WC run on AuCu3-type PuAl₃ finished: density of states within about 0.4 eV of the Fermi level = 1.054 states/eV per atom, largest spin moment on one atom = 4.939 μB
LAK run on ZrCo4Al5 [P4/mmm] finished: theoretical band gap = 0.00 eV
PET-OMat-S (machine-learned potential) run on Y₂MnZrS₆ [R3, No. 146] finished: shear modulus (Hill average) = 23.02 GPa, Young's modulus (Hill average) = 61.73 GPa, elastic constant C11 = 100.8 GPa, elastic constant C12 = 61.11 GPa, elastic constant C13 = 44.41 GPa, elastic constant C33 = 86.51 GPa
DSH run on KClF₆ [R3̄m, No. 166] finished: theoretical band gap = 7.04 eV
r²SCAN+rVV10 run on PdWS₂Se₂ [C2/m, No. 12] finished: energy of formation = -0.37 eV/atom
DFT-PBEsol run on EuPt [P6₃/mmc, No. 194] finished: density = 11.72 g/cm³, mean distance to the nearest neighbour = 2.844 Å, lattice constant a = 4.568 Å, lattice constant c = 5.441 Å, mean distance from the Eu site to its 6 nearest neighbours = 2.967 Å
MVS run on ordered GaAs₀.₇₅Sb₀.₂₅ [P4̄3m, No. 215] finished: theoretical smallest direct gap = 1.305 eV; vs measured: GaAs0.75Sb0.25 (alloy, F-43m): band gap 1.08 eV (film, 300 K, photoemission)
DFT-PBEsol run on NiAg [Pmma] finished: Poisson's ratio (Hill average) = 0.384, longitudinal speed of sound in a polycrystal = 4.545 km/s, transverse speed of sound in a polycrystal = 1.972 km/s, elastic Debye temperature = 278.6 K